| compound | case | method | result |
|---|---|---|---|
| third transition state in the aqueous cleavage of the Si-N bond of Si(NH2)2(OH)-NHSiH3 (a cluster model of silicon nitride) by HF with HCl | 3 further explicit waters, etchant at 1 mol/L, its parts already together, associative path; at this point: H transfer | ωB97M-V/SMD//B3LYP-D4 | Si-N Wiberg bond order (bond to the leaving group) 0.62; IAO charge on the central Si atom 1.80 e; q_IAO(leaving N) -1.16 e |
| the second transition state in the aqueous cleavage of the Si-N bond of Si(NHSiH3)(NH2)2-NH2 (a cluster model of silicon nitride) by HF with H3O⁺ | 3 further explicit waters, etchant at 1 mol/L, its parts already together, associative path; at this point: 2 H transfers | ωB97M-V/SMD//B3LYP-D4 | Si-N Wiberg bond order (bond to the leaving group) 0.87; IAO charge on the central Si atom 1.73 e; q_IAO(leaving N) -1.02 e |
| second intermediate minimum along the reaction coordinate for Si–N scission by H3PO4 in the water-solvated silicon nitride model cluster SiF3-NHSiH3 | 3 further explicit waters, etchant at 1 mol/L, associative path; at this point: adduct | ωB97M-V/SMD//B3LYP-D4 | Si-N Wiberg bond order (bond to the leaving group) 0.46; IAO charge on the central Si atom 2.02 e; q_IAO(leaving N) -0.94 e; Wiberg index of the Si–O bond just formed 0.67 |
| TS1 for cleavage of the Si–N bond of Si(NHSiH3)2F–NHSiH3 (silicon nitride cluster model) by aqueous H3PO4 | 3 further explicit waters, etchant at 1 mol/L, associative path; at this point: Si-O forms | ωB97M-V/SMD//B3LYP-D4 | Si-N Wiberg bond order (bond to the leaving group) 0.75; IAO charge on the central Si atom 1.84 e; q_IAO(leaving N) -1.17 e; Wiberg bond index of the forming Si–O bond 0.06 |
| the second intermediate in the aqueous cleavage of the Si-N bond of SiF3-NHSiH3 (a cluster model of silicon nitride) by H2SO4 | 3 further explicit waters, etchant at 1 mol/L, its parts already together, associative path; at this point: adduct | ωB97M-V/SMD//B3LYP-D4 | Si-N Wiberg bond order (bond to the leaving group) 0.46; IAO charge on the central Si atom 2.01 e; q_IAO(leaving N) -0.94 e; Wiberg index of the Si–O bond just formed 0.64 |
| first transition state in the aqueous cleavage of the Si-N bond of Si(NH2)2(OH)-NH2 (a cluster model of silicon nitride) by HF with H3O⁺ | 3 further explicit waters, etchant at 1 mol/L, its parts already together, associative path; at this point: Si-F forms | ωB97M-V/SMD//B3LYP-D4 | Si-N Wiberg bond order (bond to the leaving group) 0.57; IAO charge on the central Si atom 1.86 e; q_IAO(leaving N) -0.81 e; Wiberg bond index of the forming Si–F bond 0.06 |
| the second transition state in the aqueous cleavage of the Si-N bond of Si(OH)3-NHSiH3 (a cluster model of silicon nitride) by NH3 | 3 further explicit waters, etchant at 1 mol/L, associative path; at this point: H transfer | ωB97M-V/SMD//B3LYP-D4 | Si-N Wiberg bond order (bond to the leaving group) 0.51; IAO charge on the central Si atom 1.83 e; q_IAO(leaving N) -1.08 e |
| first transition state in the aqueous cleavage of the Si-N bond of Si(NH2)3-N(SiH3)2 (a cluster model of silicon nitride) by HF with HCl | 3 further explicit waters, etchant at 1 mol/L, its parts already together, associative path; at this point: Si-O forms | ωB97M-V/SMD//B3LYP-D4 | Si-N Wiberg bond order (bond to the leaving group) 0.83; IAO charge on the central Si atom 1.75 e; q_IAO(leaving N) -1.32 e; Wiberg bond index of the forming Si–O bond 0.10 |
| second intermediate minimum along the reaction coordinate for Si–N scission by HF in the water-solvated silicon nitride model cluster SiF3-NH2 | 3 further explicit waters, etchant at 1 mol/L, associative path; at this point: adduct | ωB97M-V/SMD//B3LYP-D4 | Si-N Wiberg bond order (bond to the leaving group) 0.49; IAO charge on the central Si atom 2.07 e; q_IAO(leaving N) -0.79 e |
| fourth transition state in the aqueous cleavage of the Si-N bond of Si(NHSiH3)2F-NHSiH3 (a cluster model of silicon nitride) by HF with H3O⁺ | 3 further explicit waters, etchant at 1 mol/L, its parts already together, associative path; at this point: H transfer | ωB97M-V/SMD//B3LYP-D4 | Si-N Wiberg bond order (bond to the leaving group) 0.67; IAO charge on the central Si atom 1.83 e; q_IAO(leaving N) -1.20 e |
| the first intermediate in the aqueous cleavage of the Si-N bond of SiF3-NHSiH3 (a cluster model of silicon nitride) by H2F3⁻ | 3 further explicit waters, etchant at 1 mol/L, associative path; at this point: adduct | ωB97M-V/SMD//B3LYP-D4 | Si-N Wiberg bond order (bond to the leaving group) 0.74; IAO charge on the central Si atom 2.00 e; q_IAO(leaving N) -1.19 e |
| transition state 2 of the aqueous Si(NH2)3-N(SiH3)2 + H3PO4 reaction (Si-N cleavage, silicon nitride cluster model) | 3 further explicit waters, etchant at 1 mol/L, associative path; at this point: 2 H transfers | ωB97M-V/SMD//B3LYP-D4 | Si-N Wiberg bond order (bond to the leaving group) 0.68; IAO charge on the central Si atom 1.72 e; q_IAO(leaving N) -1.33 e |
| intermediate 1 for HF-assisted Si-N hydrolysis of Si(NH2)3-NHSiH3 (Si3N4 cluster model) in water | 3 further explicit waters, etchant at 1 mol/L, associative path; at this point: adduct | ωB97M-V/SMD//B3LYP-D4 | Si-N Wiberg bond order (bond to the leaving group) 0.73; IAO charge on the central Si atom 1.72 e; q_IAO(leaving N) -1.22 e; Wiberg index of the Si–O bond just formed 0.32 |
| intermediate 1 for Si-N scission in Si(NHSiH3)2(NH2)-NH2 (Si3N4 cluster model) by aqueous HF2⁻ | 3 further explicit waters, etchant at 1 mol/L, associative path; at this point: adduct | ωB97M-V/SMD//B3LYP-D4 | Si-N Wiberg bond order (bond to the leaving group) 0.76; IAO charge on the central Si atom 1.75 e; q_IAO(leaving N) -1.01 e; Wiberg index of the Si–F bond just formed 0.45 |
| third intermediate in the aqueous cleavage of the Si-N bond of SiF3-N(SiH3)2 (a cluster model of silicon nitride) by F⁻ with NH4⁺ | 3 further explicit waters, etchant at 1 mol/L, its parts already together, associative path; at this point: adduct | ωB97M-V/SMD//B3LYP-D4 | Si-N Wiberg bond order (bond to the leaving group) 0.40; IAO charge on the central Si atom 1.97 e; q_IAO(leaving N) -1.09 e; Wiberg index of the Si–O bond just formed 0.44 |
| second transition state in the aqueous cleavage of the Si-N bond of Si(OSi(OH)3)(OH)2-NHSiH3 (a cluster model of nitride with silica on it) by HF with H3O⁺ | 3 further explicit waters, etchant at 1 mol/L, its parts already together, associative path; at this point: Si-N breaks | ωB97M-V/SMD//B3LYP-D4 | Si-N Wiberg bond order (bond to the leaving group) 0.19; IAO charge on the central Si atom 1.95 e; q_IAO(leaving N) -0.98 e |
| first intermediate in the aqueous cleavage of the Si-N bond of Si(NH2)3-NHSi(CH3)3 (a cluster model of SiCN) by water | 3 further explicit waters, in pure water, associative path; at this point: adduct | ωB97M-V/SMD//B3LYP-D4 | Si-N Wiberg bond order (bond to the leaving group) 0.76; IAO charge on the central Si atom 1.71 e; q_IAO(leaving N) -1.16 e; Wiberg index of the Si–O bond just formed 0.57 |
| the second intermediate in the aqueous cleavage of the Si-N bond of Si(OH)3-NHSiF3 (a cluster model of silicon nitride) by HF2⁻ | 3 further explicit waters, etchant at 1 mol/L, associative path; at this point: adduct | ωB97M-V/SMD//B3LYP-D4 | Si-N Wiberg bond order (bond to the leaving group) 0.67; IAO charge on the central Si atom 1.88 e; q_IAO(leaving N) -1.22 e; Wiberg index of the Si–F bond just formed 0.42 |
| intermediate formed during Si–N scission of Si(CH3)3-NHSiH3 (SiCN model cluster) by HF2⁻ in water | 3 further explicit waters, etchant at 1 mol/L, associative path; at this point: adduct | ωB97M-V/SMD//B3LYP-D4 | Si-N Wiberg bond order (bond to the leaving group) 0.30; IAO charge on the central Si atom 1.52 e; q_IAO(leaving N) -0.98 e; Wiberg index of the Si–F bond just formed 0.42 |
| the eighth transition state in the aqueous cleavage of the Si-N bond of Si(NHSiH3)2F-NHSiH3 (a cluster model of silicon nitride) by water (helped by H3PO4) | 3 further explicit waters, etchant at 1 mol/L, associative path; at this point: Si-N breaks | ωB97M-V/SMD//B3LYP-D4 | Si-N Wiberg bond order (bond to the leaving group) 0.16; IAO charge on the central Si atom 1.85 e; q_IAO(leaving N) -0.99 e |
| third transition state in the aqueous cleavage of the Si-N bond of Si(NHSiH3)3-NH2 (a cluster model of silicon nitride) by H3PO4 with H3O⁺ | 3 further explicit waters, etchant at 1 mol/L, its parts already together, associative path; at this point: Si-N breaks | ωB97M-V/SMD//B3LYP-D4 | Si-N Wiberg bond order (bond to the leaving group) 0.09; IAO charge on the central Si atom 1.79 e; q_IAO(leaving N) -0.87 e |
| fifth transition state in the aqueous cleavage of the Si-N bond of Si(NH2)F2-NHSiH3 (a cluster model of silicon nitride) by water | 3 further explicit waters, in pure water, associative path; at this point: 2 H transfers | ωB97M-V/SMD//B3LYP-D4 | Si-N Wiberg bond order (bond to the leaving group) 0.55; IAO charge on the central Si atom 1.87 e; q_IAO(leaving N) -1.05 e |
| the second intermediate in the aqueous cleavage of the Si-N bond of Si(NH2)2F-NHSiH3 (a cluster model of silicon nitride) by F⁻ | 6 further explicit waters, etchant at 1 mol/L, associative path; at this point: adduct | ωB97M-V/SMD//B3LYP-D4 | Si-N Wiberg bond order (bond to the leaving group) 0.68; IAO charge on the central Si atom 1.79 e; q_IAO(leaving N) -1.16 e; Wiberg index of the Si–O bond just formed 0.54 |
| the sixth transition state in the aqueous cleavage of the Si-N bond of Si(NH2)2F-NHSiH3 (a cluster model of silicon nitride) by H3PO4 | 4 further explicit waters, etchant at 1 mol/L, associative path; at this point: Si-N breaks | ωB97M-V/SMD//B3LYP-D4 | Si-N Wiberg bond order (bond to the leaving group) 0.07; IAO charge on the central Si atom 1.88 e; q_IAO(leaving N) -1.02 e |
| the third transition state in the aqueous cleavage of the Si-N bond of Si(CH3)(NH2)2-NHSiH3 (a cluster model of SiCN) by HF with H3O⁺ | 3 further explicit waters, etchant at 1 mol/L, its parts already together, associative path; at this point: H transfer | ωB97M-V/SMD//B3LYP-D4 | Si-N Wiberg bond order (bond to the leaving group) 0.64; IAO charge on the central Si atom 1.71 e; q_IAO(leaving N) -1.06 e |
| third transition state in the aqueous cleavage of the Si-N bond of Si(OSiH3)2(OH)-NHSiH3 (a cluster model of silicon oxynitride) by F⁻ | 3 further explicit waters, etchant at 1 mol/L, associative path; at this point: H transfer | ωB97M-V/SMD//B3LYP-D4 | Si-N Wiberg bond order (bond to the leaving group) 0.38; IAO charge on the central Si atom 1.87 e; q_IAO(leaving N) -0.95 e |
| sixth transition state in the aqueous cleavage of the Si-N bond of Si(NH2)2F-NH2 (a cluster model of silicon nitride) by acid hydrolysis with H3O⁺ | 3 further explicit waters, etchant at 1 mol/L, associative path; at this point: Si-N breaks | ωB97M-V/SMD//B3LYP-D4 | Si-N Wiberg bond order (bond to the leaving group) 0.10; IAO charge on the central Si atom 1.89 e; q_IAO(leaving N) -0.85 e |
| first transition state in the aqueous cleavage of the Si-N bond of SiF3-N(SiH3)2 (a cluster model of silicon nitride) by H3PO4 with H3O⁺ | 3 further explicit waters, etchant at 1 mol/L, its parts already together, associative path; at this point: Si-O forms | ωB97M-V/SMD//B3LYP-D4 | Si-N Wiberg bond order (bond to the leaving group) 0.81; IAO charge on the central Si atom 2.00 e; q_IAO(leaving N) -1.34 e; Wiberg bond index of the forming Si–O bond 0.20 |
| the second intermediate in the aqueous cleavage of the Si-N bond of Si(NH2)3-N(SiH3)2 (a cluster model of silicon nitride) by water (helped by NH4⁺) | 3 further explicit waters, etchant at 1 mol/L, associative path; at this point: adduct | ωB97M-V/SMD//B3LYP-D4 | Si-N Wiberg bond order (bond to the leaving group) 0.67; IAO charge on the central Si atom 1.73 e; q_IAO(leaving N) -1.34 e; Wiberg index of the Si–O bond just formed 0.76 |
| the fifth intermediate in the aqueous cleavage of the Si-N bond of Si(NH2)3-NHSi(OH)3 (a cluster model of silicon nitride) by HF with H3O⁺ | 3 further explicit waters, etchant at 1 mol/L, its parts already together, associative path; at this point: adduct | ωB97M-V/SMD//B3LYP-D4 | Si-N Wiberg bond order (bond to the leaving group) 0.42; IAO charge on the central Si atom 1.78 e; q_IAO(leaving N) -0.95 e |
| TS1 for cleavage of the Si–N bond of Si(OH)3–NHSiH3 (silicon nitride cluster model) by aqueous H2SO4 | 3 further explicit waters, etchant at 1 mol/L, its parts already together, associative path; at this point: Si-O forms | ωB97M-V/SMD//B3LYP-D4 | Si-N Wiberg bond order (bond to the leaving group) 0.50; IAO charge on the central Si atom 1.87 e; q_IAO(leaving N) -0.94 e; Wiberg bond index of the forming Si–O bond 0.23 |
| second transition state of Si-N bond rupture in the wet etching of SiBN by aqueous HF2⁻ (cluster model Si(OH)3-NHBH2) | 3 further explicit waters, etchant at 1 mol/L, associative path; at this point: H transfer | ωB97M-V/SMD//B3LYP-D4 | Si-N Wiberg bond order (bond to the leaving group) 0.46; IAO charge on the central Si atom 1.89 e; q_IAO(leaving N) -0.91 e |